DFT results

With DFT-r2SCAN, we obtain for an In atom (neighbours O at 2.06, 2.07, 2.14, 2.14 and 2.20 Å; nearest metal Zn at 2.94 Å; 4.93 Å from the defect) at an O vacancy (charge +1; the missing O was bonded to 1 In and 3 Zn; nearest metals In at 1.8 Å, Zn at 2.2 Å, Zn at 2.4 Å, Zn at 2.5 Å and Ga at 3.5 Å) in amorphous InGaZnO4 quenched at 270 K/ps (remark: not checked against measurements; a learned potential made the glass; it may ionize in a larger cell; this method's Ga and In couplings were 30 to 70% too small in two measured radicals; the isotropic part lacks core polarization; this form is never the stable one in HSE06) an isotropic ¹¹⁵In hyperfine coupling of 105 MHz, a principal ¹¹⁵In hyperfine value (smallest in size) of 103 MHz, a principal ¹¹⁵In hyperfine value (middle in size) of 103 MHz and a principal ¹¹⁵In hyperfine value (largest in size) of 108 MHz.